Computed values

compound  symmetry  theory  remark  mixing energy relative to Ru2NiAl2 and Ru2PdAl2 in the I4mm structure [meV atom⁻¹]
Ru4NiPdAl4  Amm2, orthorhombic  PET-OMat-S (machine-learned potential)  doubtful: the cell and its end members may not have kept one structure  18.98